DFT results

* (0001) surface of β-Si₃N₄ with 6.0 OH and 6.0 NH groups per square nanometre, reaction [C4H12NSi]* + Ru(tmm)(CO)3 → [C4H12NSi]Ru(tmm)(CO)2* + CO (Ru(tmm)(CO)3 = tricarbonyl(trimethylenemethane)ruthenium) at a full inhibitor layer of bis(dimethylamino)dimethylsilane (bound by SiMe2(NMe2)2 + H* → SiC4H12N* + C2H7N; 2.0 per nm²), 10 Pa gas pressure, 1.50 nm² cell: transition-state theory on HSE06-D3(BJ)//r²SCAN+rVV10 (remark: not checked against measurements; an unconfirmed saddle; the slab has a lower form; with estimated vibrations) activation energy of the reaction from the adsorbed state, from the local Arrhenius slope at 250 °C 1.94 eV, log k (base 10, k in s⁻¹) for the surface reaction from the adsorbed state at 250 °C -5.8, log10 k_r (reverse reaction, k_r in s⁻¹) at 250 °C 4.9, log10 of the reaction probability per surface collision at 250 °C -20.0